r²SCAN run on N-on-O substitutional defect near the amorphous Al2O3/amorphous InGaZn4O7 heterointerface, 2.3 Å into the amorphous Al2O3 from interface 1, at a site bonded to 4 Al (remark: one site in one model; one charge is only metastable; the glass itself may hold the carrier; includes a wider rearrangement of the stack; not converged with the cell's size; the same calculation in HSE06 missed its lab check) finished: trap energy ET − EV for the +5/+4 transition, with respect to the a-InGaZn4O7 valence band = -0.46 eV
TASK run on La-on-Hf substitutional defect near the amorphous HfO2/amorphous InGaZn4O7 heterointerface, 0.8 Å into the amorphous HfO2 from interface 1, at a site bonded to 5 O (remark: one site in one model; a metastable level in HSE06; the same calculation in HSE06 missed its lab check) finished: trap energy ET − EV for the 0/-1 transition, with respect to the a-InGaZn4O7 valence band = 0.30 eV